Computed values

a single Zn adatom at a B step (with a triangular microfacet) of Ag(111) / transition-state theory on r2SCAN+rVV10 (remark: this method missed its lab check on barriers; the prefactor is assumed, and may be tenfold off; only a scale, as the barrier is under 3 kT) / exchange rate per path for step descent at 100 °C 8.5e+10 s⁻¹ / exchange rate per path for step descent at 250 °C 2e+11 s⁻¹ / exchange rate per path for step descent at 400 °C 3.2e+11 s⁻¹
single Ni atom adsorbed at an A-type, square-microfaceted step of Cu(111) / transition-state theory on RPBE with r2SCAN+rVV10's prefactor (remark: the same calculation in r2SCAN+rVV10 missed its lab check on barriers; the prefactor is assumed, and may be tenfold off) / exchange rate per path for step descent at 25 °C 1.3e+08 s⁻¹ / exchange rate per path for step descent at 100 °C 9e+08 s⁻¹ / exchange rate per path for step descent at 250 °C 8.3e+09 s⁻¹ / exchange rate per path for step descent at 400 °C 2.9e+10 s⁻¹
single Ir adatom at an A step (with a square microfacet) of fcc Co(111) / transition-state theory on r2SCAN+rVV10 with RPBE's prefactor (remark: this method missed its lab check on barriers; the prefactor is assumed, and may be tenfold off; only a scale, as the barrier is under 3 kT) / exchange rate per path for step descent at 25 °C 1e+11 s⁻¹ / exchange rate per path for step descent at 100 °C 1.8e+11 s⁻¹ / exchange rate per path for step descent at 250 °C 3.6e+11 s⁻¹ / exchange rate per path for step descent at 400 °C 5.2e+11 s⁻¹
single Au atom adsorbed at an A-type, square-microfaceted step of Pd(111) / transition-state theory on PBEsol (remark: the same calculation in r2SCAN+rVV10 missed its lab check on barriers; the prefactor is assumed, and may be tenfold off) / exchange rate per path for step descent at 25 °C 1800 s⁻¹ / exchange rate per path for step descent at 100 °C 110000 s⁻¹ / exchange rate per path for step descent at 250 °C 1.2e+07 s⁻¹ / exchange rate per path for step descent at 400 °C 1.5e+08 s⁻¹